Relaxed structures from a DFT study of Co(CO)3(NO) adsorbed on Si-terminated CoSi2(111) precovered with 5.4 Co per nm²

They can include metastable forms and reference structures, such as a clean host or a free molecule. Learned potentials proposed many of the starting structures, and made any amorphous part.

A slab (C3Co43NO4Si72), relaxed in rev-vdW-DF2 with the first 54 atoms held:
123
Lattice="11.3475 0 0 -5.6737 9.8272 0 0 0 30" pbc="T T F"
Si 0 2.184 6
Si 3.783 2.184 6
Si 7.565 2.184 6
Si -1.891 5.46 6
Si 1.891 5.46 6
Si 5.674 5.46 6
Si -3.782 8.735 6
Si 0 8.735 6
Si 3.783 8.735 6
Co 1.891 1.092 6.772
Co 5.674 1.092 6.772
Co 9.456 1.092 6.772
Co 0 4.368 6.772
Co 3.783 4.368 6.772
Co 7.565 4.368 6.772
Co -1.891 7.643 6.772
Co 1.891 7.643 6.772
Co 5.674 7.643 6.772
Si 0 0 7.544
Si 3.783 0 7.544
Si 7.565 0 7.544
Si -1.891 3.276 7.544
Si 1.891 3.276 7.544
Si 5.674 3.276 7.544
Si -3.783 6.552 7.544
Si 0 6.552 7.544
Si 3.783 6.552 7.544
Si 1.891 1.092 9.088
Si 5.674 1.092 9.088
Si 9.456 1.092 9.088
Si 0 4.368 9.088
Si 3.783 4.368 9.088
Si 7.565 4.368 9.088
Si -1.891 7.643 9.088
Si 1.891 7.643 9.088
Si 5.674 7.643 9.088
Co 0 0 9.861
Co 3.783 0 9.861
Co 7.565 0 9.861
Co -1.891 3.276 9.861
Co 1.891 3.276 9.861
Co 5.674 3.276 9.861
Co -3.783 6.552 9.861
Co 0 6.552 9.861
Co 3.783 6.552 9.861
Si 0 2.184 10.633
Si 3.783 2.184 10.633
Si 7.565 2.184 10.633
Si -1.891 5.46 10.633
Si 1.891 5.46 10.633
Si 5.674 5.46 10.633
Si -3.782 8.735 10.633
Si 0 8.735 10.633
Si 3.783 8.735 10.633
Si -1.866 3.273 12.193
Si 1.912 3.255 12.17
Si 5.697 3.271 12.194
Si -3.756 6.542 12.194
Si 0.02 6.536 12.175
Si 3.811 6.533 12.174
Si -5.64 9.819 12.175
Si -1.876 9.816 12.176
Si 1.915 9.819 12.178
Co 3.791 2.169 12.946
Co 1.908 5.429 12.927
Co 0.005 8.727 12.925
Co 3.819 8.727 12.927
Co 0.026 2.174 12.957
Co 7.59 2.18 12.955
Co -1.867 5.457 12.969
Co 5.697 5.457 12.973
Co -3.76 8.73 12.967
Si 5.696 1.087 13.726
Si 9.468 1.082 13.741
Si 3.807 4.364 13.739
Si 7.586 4.368 13.733
Si 1.91 7.632 13.683
Si 1.905 1.081 13.769
Si 0.008 4.367 13.759
Si -1.871 7.627 13.77
Si 5.692 7.629 13.767
Si 0.049 2.158 15.19
Si 3.76 2.151 15.179
Si 1.914 5.467 15.17
Si 0.038 8.706 15.172
Si 3.802 8.706 15.181
Si -3.757 8.761 15.207
Si 7.594 2.178 15.257
Si -1.826 5.475 15.291
Si 5.669 5.479 15.299
Co 5.685 1.062 16.037
Co 7.6 4.375 16.043
Co 1.92 7.627 15.969
Co 9.497 1.042 16.066
Co 1.907 1.085 16.133
Co 0.056 4.362 16.088
Co 3.778 4.36 16.051
Co -1.819 7.656 16.115
Co 5.652 7.676 16.114
Si 7.576 0.051 16.63
Si 5.758 3.293 16.759
Si 9.429 3.288 16.776
Si -3.754 6.504 16.785
Si 0.022 6.526 16.846
Si 3.847 6.498 16.872
Si -1.853 9.82 17.117
Si 1.917 3.276 17.165
Si 5.638 9.786 17.185
Co -0.05 2.198 17.392
Co 3.888 2.22 17.38
Co -3.761 8.665 17.408
Co 1.923 5.482 17.529
Co 0.093 8.73 17.509
Co 3.6 8.67 17.555
N 2.46 8.404 18.867
O 1.212 8.579 19.023
Co 3.352 6.782 19.285
C 1.763 5.56 19.374
C 4.708 5.654 19.428
O 5.598 4.941 19.611
O 1.138 5.185 20.294
C 3.411 7.225 21.003
O 3.475 7.501 22.116

A slab (C3Co43NO4Si72), relaxed in rev-vdW-DF2 with the first 54 atoms held:
123
Lattice="11.3475 0 0 -5.6737 9.8272 0 0 0 30" pbc="T T F"
Si 0 2.184 6
Si 3.783 2.184 6
Si 7.565 2.184 6
Si -1.891 5.46 6
Si 1.891 5.46 6
Si 5.674 5.46 6
Si -3.782 8.735 6
Si 0 8.735 6
Si 3.783 8.735 6
Co 1.891 1.092 6.772
Co 5.674 1.092 6.772
Co 9.456 1.092 6.772
Co 0 4.368 6.772
Co 3.783 4.368 6.772
Co 7.565 4.368 6.772
Co -1.891 7.643 6.772
Co 1.891 7.643 6.772
Co 5.674 7.643 6.772
Si 0 0 7.544
Si 3.783 0 7.544
Si 7.565 0 7.544
Si -1.891 3.276 7.544
Si 1.891 3.276 7.544
Si 5.674 3.276 7.544
Si -3.783 6.552 7.544
Si 0 6.552 7.544
Si 3.783 6.552 7.544
Si 1.891 1.092 9.088
Si 5.674 1.092 9.088
Si 9.456 1.092 9.088
Si 0 4.368 9.088
Si 3.783 4.368 9.088
Si 7.565 4.368 9.088
Si -1.891 7.643 9.088
Si 1.891 7.643 9.088
Si 5.674 7.643 9.088
Co 0 0 9.861
Co 3.783 0 9.861
Co 7.565 0 9.861
Co -1.891 3.276 9.861
Co 1.891 3.276 9.861
Co 5.674 3.276 9.861
Co -3.783 6.552 9.861
Co 0 6.552 9.861
Co 3.783 6.552 9.861
Si 0 2.184 10.633
Si 3.783 2.184 10.633
Si 7.565 2.184 10.633
Si -1.891 5.46 10.633
Si 1.891 5.46 10.633
Si 5.674 5.46 10.633
Si -3.782 8.735 10.633
Si 0 8.735 10.633
Si 3.783 8.735 10.633
Si -1.877 3.267 12.185
Si 1.914 3.257 12.173
Si 5.703 3.277 12.195
Si -3.766 6.536 12.192
Si 0.021 6.534 12.179
Si 3.814 6.542 12.179
Si -5.642 9.81 12.175
Si -1.874 9.81 12.179
Si 1.923 9.821 12.181
Co 0.012 2.17 12.932
Co 3.803 2.172 12.938
Co -1.88 5.45 12.948
Co 1.92 5.437 12.935
Co 0.019 8.728 12.931
Co 3.821 8.732 12.949
Co 7.587 2.175 12.961
Co 5.69 5.463 12.974
Co -3.764 8.72 12.962
Si 1.905 1.082 13.715
Si 5.699 1.095 13.741
Si 0.007 4.365 13.721
Si 1.919 7.626 13.709
Si 9.465 1.096 13.754
Si 3.812 4.358 13.755
Si 7.576 4.364 13.763
Si -1.878 7.62 13.751
Si 5.7 7.628 13.788
Si 0.063 8.694 15.145
Si 0.015 2.175 15.169
Si 3.801 2.165 15.189
Si 1.929 5.487 15.19
Si -3.764 8.705 15.225
Si 3.789 8.706 15.177
Si 7.601 2.165 15.279
Si -1.867 5.454 15.266
Si 5.68 5.477 15.306
Co 1.887 1.074 16.013
Co 0.035 4.378 16.019
Co 1.928 7.611 16.029
Co 5.709 1.097 16.064
Co 9.502 1.087 16.088
Co 3.802 4.331 16.083
Co 7.577 4.36 16.083
Co -1.859 7.611 16.083
Co 5.717 7.657 16.154
Si 1.896 3.288 16.821
Si 5.712 3.276 16.802
Si 9.434 3.305 16.791
Si -3.749 6.514 16.827
Si -1.819 9.789 16.764
Si 7.597 0.075 16.879
Si -0.006 6.487 16.897
Si 3.824 6.491 16.901
Si 0.033 0.034 17.143
Co 0.071 8.707 17.345
Co 3.79 8.73 17.383
Co 3.729 2.084 17.541
Co -0.016 2.257 17.506
Co 1.897 5.434 17.588
Co -3.699 8.771 17.567
N 2.854 1.302 18.893
O 2.398 0.137 19.073
Co 1.838 2.803 19.069
C 1.845 6.023 19.248
C 0.064 2.269 19.407
O -0.666 2.03 20.297
O 1.8 6.504 20.299
C 2.306 3.41 20.682
O 2.604 3.762 21.735

A slab (C3Co43NO4Si72, net moment 0.2 μB), relaxed in rev-vdW-DF2 with the first 54 atoms held:
123
Lattice="11.3475 0 0 -5.6737 9.8272 0 0 0 30" pbc="T T F"
Si 0 2.184 6
Si 3.783 2.184 6
Si 7.565 2.184 6
Si -1.891 5.46 6
Si 1.891 5.46 6
Si 5.674 5.46 6
Si -3.782 8.735 6
Si 0 8.735 6
Si 3.783 8.735 6
Co 1.891 1.092 6.772
Co 5.674 1.092 6.772
Co 9.456 1.092 6.772
Co 0 4.368 6.772
Co 3.783 4.368 6.772
Co 7.565 4.368 6.772
Co -1.891 7.643 6.772
Co 1.891 7.643 6.772
Co 5.674 7.643 6.772
Si 0 0 7.544
Si 3.783 0 7.544
Si 7.565 0 7.544
Si -1.891 3.276 7.544
Si 1.891 3.276 7.544
Si 5.674 3.276 7.544
Si -3.783 6.552 7.544
Si 0 6.552 7.544
Si 3.783 6.552 7.544
Si 1.891 1.092 9.088
Si 5.674 1.092 9.088
Si 9.456 1.092 9.088
Si 0 4.368 9.088
Si 3.783 4.368 9.088
Si 7.565 4.368 9.088
Si -1.891 7.643 9.088
Si 1.891 7.643 9.088
Si 5.674 7.643 9.088
Co 0 0 9.861
Co 3.783 0 9.861
Co 7.565 0 9.861
Co -1.891 3.276 9.861
Co 1.891 3.276 9.861
Co 5.674 3.276 9.861
Co -3.783 6.552 9.861
Co 0 6.552 9.861
Co 3.783 6.552 9.861
Si 0 2.184 10.633
Si 3.783 2.184 10.633
Si 7.565 2.184 10.633
Si -1.891 5.46 10.633
Si 1.891 5.46 10.633
Si 5.674 5.46 10.633
Si -3.782 8.735 10.633
Si 0 8.735 10.633
Si 3.783 8.735 10.633
Si -1.871 3.258 12.192
Si 1.915 3.255 12.173
Si 5.697 3.259 12.194
Si -3.764 6.534 12.193
Si 0.019 6.537 12.177
Si 3.811 6.534 12.174
Si -5.645 9.818 12.171
Si -1.876 9.819 12.175
Si 1.913 9.819 12.177
Co 1.911 5.433 12.93
Co -3.765 8.733 12.949
Co 0.006 8.735 12.93
Co 3.814 8.735 12.924
Co 0.025 2.167 12.957
Co 3.797 2.169 12.96
Co 7.585 2.167 12.966
Co -1.872 5.441 12.956
Co 5.689 5.443 12.973
Si 0.013 4.363 13.75
Si 7.58 4.352 13.732
Si -1.877 7.624 13.735
Si 1.912 7.636 13.687
Si 5.687 7.625 13.743
Si 1.911 1.085 13.768
Si 5.698 1.087 13.76
Si 9.465 1.086 13.76
Si 3.802 4.362 13.76
Si 3.78 2.15 15.198
Si 0.055 2.158 15.19
Si 1.926 5.474 15.181
Si 0.042 8.713 15.174
Si 3.797 8.719 15.172
Si -3.757 8.768 15.181
Si 7.59 2.13 15.283
Si -1.859 5.443 15.262
Si 5.662 5.455 15.297
Co 7.591 4.342 16.041
Co -1.854 7.639 16.049
Co 1.932 7.646 15.975
Co 5.699 1.039 16.095
Co 9.498 1.046 16.095
Co 1.921 1.086 16.13
Co 0.071 4.362 16.077
Co 3.744 4.371 16.1
Co 5.67 7.654 16.061
Si -0.028 6.519 16.677
Si 7.592 0.03 16.829
Si 5.738 3.287 16.774
Si 9.437 3.285 16.78
Si 7.582 6.472 16.775
Si 3.86 6.508 16.867
Si -1.86 9.807 17.122
Si 5.686 9.801 17.114
Si 1.922 3.326 17.194
Co -0.022 2.219 17.391
Co 3.869 2.21 17.404
Co -3.756 8.632 17.378
Co 0.056 8.699 17.494
Co 1.858 5.637 17.557
Co 3.749 8.692 17.566
C 1.465 6.887 18.821
O 0.65 7.744 19.159
Co 3.368 6.853 19.262
N 3.673 8.72 19.318
C 4.925 5.965 19.415
O 5.888 5.367 19.627
O 3.708 9.493 20.225
C 2.862 6.588 20.937
O 2.545 6.409 22.027

A slab (C3Co43NO4Si72), relaxed in rev-vdW-DF2 with the first 54 atoms held:
123
Lattice="11.3475 0 0 -5.6737 9.8272 0 0 0 30" pbc="T T F"
Si 0 2.184 6
Si 3.783 2.184 6
Si 7.565 2.184 6
Si -1.891 5.46 6
Si 1.891 5.46 6
Si 5.674 5.46 6
Si -3.782 8.735 6
Si 0 8.735 6
Si 3.783 8.735 6
Co 1.891 1.092 6.772
Co 5.674 1.092 6.772
Co 9.456 1.092 6.772
Co 0 4.368 6.772
Co 3.783 4.368 6.772
Co 7.565 4.368 6.772
Co -1.891 7.643 6.772
Co 1.891 7.643 6.772
Co 5.674 7.643 6.772
Si 0 0 7.544
Si 3.783 0 7.544
Si 7.565 0 7.544
Si -1.891 3.276 7.544
Si 1.891 3.276 7.544
Si 5.674 3.276 7.544
Si -3.783 6.552 7.544
Si 0 6.552 7.544
Si 3.783 6.552 7.544
Si 1.891 1.092 9.088
Si 5.674 1.092 9.088
Si 9.456 1.092 9.088
Si 0 4.368 9.088
Si 3.783 4.368 9.088
Si 7.565 4.368 9.088
Si -1.891 7.643 9.088
Si 1.891 7.643 9.088
Si 5.674 7.643 9.088
Co 0 0 9.861
Co 3.783 0 9.861
Co 7.565 0 9.861
Co -1.891 3.276 9.861
Co 1.891 3.276 9.861
Co 5.674 3.276 9.861
Co -3.783 6.552 9.861
Co 0 6.552 9.861
Co 3.783 6.552 9.861
Si 0 2.184 10.633
Si 3.783 2.184 10.633
Si 7.565 2.184 10.633
Si -1.891 5.46 10.633
Si 1.891 5.46 10.633
Si 5.674 5.46 10.633
Si -3.782 8.735 10.633
Si 0 8.735 10.633
Si 3.783 8.735 10.633
Si -1.871 3.257 12.192
Si 1.915 3.254 12.173
Si 5.697 3.259 12.194
Si -3.764 6.533 12.193
Si 0.019 6.537 12.177
Si 3.811 6.534 12.174
Si -5.645 9.818 12.171
Si -1.876 9.819 12.175
Si 1.913 9.818 12.177
Co 1.911 5.432 12.93
Co -3.765 8.733 12.949
Co 0.006 8.735 12.93
Co 3.814 8.735 12.924
Co 0.025 2.166 12.958
Co 3.797 2.168 12.96
Co 7.586 2.167 12.966
Co -1.872 5.441 12.956
Co 5.689 5.443 12.973
Si 0.013 4.362 13.749
Si 7.58 4.352 13.731
Si -1.877 7.623 13.734
Si 1.912 7.636 13.687
Si 5.687 7.625 13.742
Si 1.911 1.084 13.768
Si 5.698 1.086 13.76
Si 9.465 1.085 13.76
Si 3.803 4.361 13.76
Si 3.78 2.148 15.198
Si 0.055 2.156 15.19
Si 1.926 5.473 15.18
Si 0.043 8.713 15.174
Si 3.797 8.719 15.173
Si -3.756 8.768 15.18
Si 7.59 2.129 15.283
Si -1.858 5.442 15.261
Si 5.662 5.455 15.296
Co 7.591 4.341 16.04
Co -1.853 7.638 16.049
Co 1.932 7.645 15.975
Co 5.699 1.037 16.096
Co 9.498 1.045 16.096
Co 1.921 1.085 16.131
Co 0.07 4.36 16.076
Co 3.745 4.37 16.1
Co 5.67 7.655 16.06
Si -0.028 6.518 16.677
Si 7.593 0.028 16.828
Si 5.739 3.285 16.774
Si 9.437 3.284 16.78
Si 7.583 6.472 16.771
Si 3.861 6.507 16.863
Si -1.858 9.806 17.124
Si 5.686 9.8 17.118
Si 1.922 3.323 17.191
Co -0.023 2.217 17.391
Co 3.87 2.209 17.404
Co -3.755 8.631 17.377
Co 0.057 8.696 17.495
Co 1.858 5.633 17.552
Co 3.748 8.691 17.569
C 1.469 6.882 18.816
O 0.658 7.742 19.157
Co 3.375 6.84 19.253
N 3.654 8.713 19.32
C 4.962 6.008 19.404
O 5.951 5.453 19.616
O 3.661 9.481 20.231
C 2.869 6.514 20.918
O 2.551 6.279 21.997

A slab (C3Co43NO4Si72, net moment 0.5 μB), relaxed in rev-vdW-DF2 with the first 54 atoms held:
123
Lattice="11.3475 0 0 -5.6737 9.8272 0 0 0 30" pbc="T T F"
Si 0 2.184 6
Si 3.783 2.184 6
Si 7.565 2.184 6
Si -1.891 5.46 6
Si 1.891 5.46 6
Si 5.674 5.46 6
Si -3.782 8.735 6
Si 0 8.735 6
Si 3.783 8.735 6
Co 1.891 1.092 6.772
Co 5.674 1.092 6.772
Co 9.456 1.092 6.772
Co 0 4.368 6.772
Co 3.783 4.368 6.772
Co 7.565 4.368 6.772
Co -1.891 7.643 6.772
Co 1.891 7.643 6.772
Co 5.674 7.643 6.772
Si 0 0 7.544
Si 3.783 0 7.544
Si 7.565 0 7.544
Si -1.891 3.276 7.544
Si 1.891 3.276 7.544
Si 5.674 3.276 7.544
Si -3.783 6.552 7.544
Si 0 6.552 7.544
Si 3.783 6.552 7.544
Si 1.891 1.092 9.088
Si 5.674 1.092 9.088
Si 9.456 1.092 9.088
Si 0 4.368 9.088
Si 3.783 4.368 9.088
Si 7.565 4.368 9.088
Si -1.891 7.643 9.088
Si 1.891 7.643 9.088
Si 5.674 7.643 9.088
Co 0 0 9.861
Co 3.783 0 9.861
Co 7.565 0 9.861
Co -1.891 3.276 9.861
Co 1.891 3.276 9.861
Co 5.674 3.276 9.861
Co -3.783 6.552 9.861
Co 0 6.552 9.861
Co 3.783 6.552 9.861
Si 0 2.184 10.633
Si 3.783 2.184 10.633
Si 7.565 2.184 10.633
Si -1.891 5.46 10.633
Si 1.891 5.46 10.633
Si 5.674 5.46 10.633
Si -3.782 8.735 10.633
Si 0 8.735 10.633
Si 3.783 8.735 10.633
Si 1.92 3.246 12.17
Si -1.87 3.263 12.194
Si 5.699 3.268 12.194
Si -3.767 6.544 12.189
Si 0.024 6.533 12.175
Si 3.818 6.544 12.175
Si -5.645 9.812 12.174
Si -1.873 9.812 12.178
Si 1.918 9.819 12.18
Co 0.029 2.159 12.949
Co 1.928 5.431 12.914
Co 0.015 8.722 12.931
Co 3.817 8.734 12.937
Co 3.804 2.16 12.962
Co 7.583 2.172 12.968
Co -1.881 5.461 12.959
Co 5.694 5.458 12.968
Co -3.765 8.73 12.957
Si 0.007 4.357 13.686
Si 7.577 4.363 13.733
Si 1.912 7.631 13.691
Si 1.903 1.081 13.769
Si 5.703 1.072 13.753
Si 9.475 1.093 13.754
Si 3.817 4.356 13.752
Si -1.873 7.636 13.75
Si 5.687 7.631 13.768
Si 1.925 5.456 15.142
Si 3.783 2.146 15.191
Si 0.045 2.152 15.218
Si 0.036 8.705 15.193
Si 3.784 8.71 15.188
Si -3.776 8.752 15.192
Si 7.577 2.165 15.274
Si -1.869 5.48 15.274
Si 5.66 5.492 15.289
Co 0.028 4.346 15.954
Co 7.564 4.378 16.047
Co 1.912 7.604 15.989
Co 5.691 1.012 16.095
Co 1.875 1.077 16.132
Co 9.519 1.079 16.085
Co 3.803 4.373 16.084
Co -1.839 7.692 16.088
Co 5.645 7.675 16.118
Si 7.603 0.026 16.669
Si 9.4 3.292 16.715
Si 5.742 3.284 16.796
Si -0.04 6.5 16.765
Si 7.578 6.511 16.783
Si 1.944 3.222 16.909
Si 3.812 6.516 16.872
Si -0.007 0.06 17.22
Si -1.8 9.766 17.195
Co 3.88 2.172 17.385
Co 1.816 5.385 17.442
Co -3.778 8.69 17.392
Co 3.749 8.728 17.518
Co -0.087 2.338 17.57
Co 0.239 8.586 17.627
C 0.734 4.745 18.779
N 1.397 8.29 18.915
O 2.631 8.519 19.049
O 0.179 3.699 19.106
Co 0.524 6.584 19.248
C -1.191 6.581 19.728
O -2.285 6.545 20.09
C 1.363 6.327 20.792
O 1.882 6.143 21.801

A slab (Co42Si72), relaxed in rev-vdW-DF2 with the first 54 atoms held:
114
Lattice="11.3475 0 0 -5.6737 9.8272 0 0 0 30" pbc="T T F"
Si 0 2.184 6
Si 3.783 2.184 6
Si 7.565 2.184 6
Si -1.891 5.46 6
Si 1.891 5.46 6
Si 5.674 5.46 6
Si -3.782 8.735 6
Si 0 8.735 6
Si 3.783 8.735 6
Co 1.891 1.092 6.772
Co 5.674 1.092 6.772
Co 9.456 1.092 6.772
Co 0 4.368 6.772
Co 3.783 4.368 6.772
Co 7.565 4.368 6.772
Co -1.891 7.643 6.772
Co 1.891 7.643 6.772
Co 5.674 7.643 6.772
Si 0 0 7.544
Si 3.783 0 7.544
Si 7.565 0 7.544
Si -1.891 3.276 7.544
Si 1.891 3.276 7.544
Si 5.674 3.276 7.544
Si -3.783 6.552 7.544
Si 0 6.552 7.544
Si 3.783 6.552 7.544
Si 1.891 1.092 9.088
Si 5.674 1.092 9.088
Si 9.456 1.092 9.088
Si 0 4.368 9.088
Si 3.783 4.368 9.088
Si 7.565 4.368 9.088
Si -1.891 7.643 9.088
Si 1.891 7.643 9.088
Si 5.674 7.643 9.088
Co 0 0 9.861
Co 3.783 0 9.861
Co 7.565 0 9.861
Co -1.891 3.276 9.861
Co 1.891 3.276 9.861
Co 5.674 3.276 9.861
Co -3.783 6.552 9.861
Co 0 6.552 9.861
Co 3.783 6.552 9.861
Si 0 2.184 10.633
Si 3.783 2.184 10.633
Si 7.565 2.184 10.633
Si -1.891 5.46 10.633
Si 1.891 5.46 10.633
Si 5.674 5.46 10.633
Si -3.782 8.735 10.633
Si 0 8.735 10.633
Si 3.783 8.735 10.633
Si -1.871 3.264 12.188
Si 1.912 3.255 12.173
Si 5.694 3.264 12.189
Si -3.762 6.54 12.189
Si 0.019 6.537 12.177
Si 3.806 6.538 12.178
Si -5.645 9.82 12.173
Si -1.879 9.82 12.174
Si 1.912 9.818 12.177
Co 1.91 5.432 12.933
Co 0.006 8.732 12.933
Co 3.815 8.732 12.933
Co 0.024 2.17 12.958
Co 3.795 2.17 12.959
Co 7.583 2.17 12.956
Co -1.871 5.451 12.956
Co 5.69 5.45 12.956
Co -3.764 8.732 12.958
Si 7.582 4.358 13.735
Si 1.907 7.634 13.706
Si 1.908 1.082 13.771
Si 5.7 1.089 13.757
Si 9.462 1.091 13.757
Si 0.003 4.362 13.757
Si 3.811 4.362 13.757
Si -1.876 7.622 13.757
Si 5.693 7.621 13.757
Si 0.043 2.158 15.193
Si 3.775 2.16 15.193
Si 1.911 5.479 15.165
Si 0.044 8.71 15.165
Si 3.774 8.708 15.164
Si -3.766 8.754 15.193
Si 7.583 2.144 15.268
Si -1.848 5.463 15.268
Si 5.667 5.463 15.269
Co 7.585 4.356 16.041
Co 1.912 7.631 16.016
Co 1.91 1.081 16.13
Co 5.696 1.064 16.087
Co 9.472 1.063 16.088
Co 0.033 4.369 16.088
Co 3.788 4.367 16.088
Co -1.857 7.637 16.087
Co 5.677 7.638 16.088
Si 5.75 3.297 16.784
Si 9.418 3.297 16.787
Si 3.846 6.514 16.847
Si 7.584 6.475 16.784
Si 7.584 0.043 16.852
Si -0.027 6.514 16.852
Si 1.911 3.266 17.115
Si -5.656 9.814 17.117
Si -1.866 9.813 17.117
Co -0.057 2.217 17.4
Co 3.879 2.214 17.401
Co 1.911 5.49 17.404
Co -3.761 8.637 17.401
Co 0.06 8.7 17.401
Co 3.765 8.702 17.404
